Calculated properties

Within transition-state theory on HSE06-D3(BJ)//r2SCAN+rVV10, the reaction O-W(NtBu)2(NMe2)* + H2O → O-W(NtBu)2(OH)* + HNMe2 (co-reactant's ligand exchange; following O-H* + W(NtBu)2(NMe2)2 → O-W(NtBu)2(NMe2)* + HNMe2; the grafted W is bonded to one O of the surface) on α-cristobalite SiO<sub>2</sub>(101) surface with a single-silanol density of 4.9 nm⁻² (1.63 nm² cell) (remark: r2SCAN+rVV10 missed its lab check on barriers; the products lie above the transition state) is found to have a log10(k/s⁻¹) from the adsorbed state at 300 °C of 6.4 and a log10(k/s⁻¹) from the adsorbed state at 400 °C of 7.2.
Within transition-state theory on r2SCAN+rVV10, the reaction SiH2Cl2(g) → SiHCl2* + H* (dissociative adsorption) at neighbouring atoms of two dimers in one row (bare Ge and bare Ge) on bare silicon (001) wafer surface, 2×1 reconstructed (2.36 nm² cell) (remark: this method missed its lab check on barriers; a state with two lone dangling bonds may have a lower, spin-polarized form) is found to have a log10(k/s⁻¹) from the adsorbed state at 800 °C of 9.9 and a log10(k/s⁻¹) from the adsorbed state at 1000 °C of 10.2.
The reaction Si4H10(g) → Si2H5* + Si2H5* (dissociative adsorption) at the two atoms of one dimer (bare Si and bare Si) on otherwise Cl-terminated Si(001)-(2×1) (2.36 nm² cell) was studied in transition-state theory on HSE06-D3(BJ)//r2SCAN+rVV10 (remark: r2SCAN+rVV10 missed its lab check on barriers; a lower path may exist), where its log10(k/s⁻¹) from the adsorbed state at 800 °C equals 9.1 and its log10(k/s⁻¹) from the adsorbed state at 1000 °C equals 9.7.